Calculated properties

compound; symmetry; system; measured; method; band gap calculated within the local density approximation [eV]
Th5Si3N; No. 193; compare: mixture; -; DFT (LDA); 0.00
rhombohedral PbZrO3; No. 161; compare: mixture; -; DFT (LDA); 2.96
ThOs3B2; No. 191; compare: mixture; ThOs3B2 (orthorhombic): band gap 0 eV (a metal, no gap); DFT (LDA); 0.00
TlSe-type In0.5Ga0.5Te; No. 140; compare: elements; -; DFT (LDA); 0.00
Ra2SrMoO6; No. 87; compare: mixture; -; DFT (LDA); 2.21
PaB12; No. 225; compare: mixture; -; DFT (LDA); 0.00
Ta2CN; No. 166; compare: mixture; -; DFT (LDA); 0.00
Ti2Ta3Si3; No. 193; compare: mixture; -; DFT (LDA); 0.00
TiSi2O6; No. 5; compare: mixture; -; DFT (LDA); 4.46
Y2InAs; No. 63; compare: mixture; -; DFT (LDA); 0.00
Ni2GaAl; Fm-3m; compare: mixture; -; DFT (LDA); 0.00
Hg3Re2O8S2; No. 166; compare: mixture; -; DFT (LDA); 3.25